DFT results

Mn6Co5Ge(0001) surface in P3m1, slab: large by RPBE -> adsorption energy of H by RPBE -0.46 eV, adsorption energy of OH by RPBE -0.73 eV, adsorption energy of H less that of OH by RPBE 0.27 eV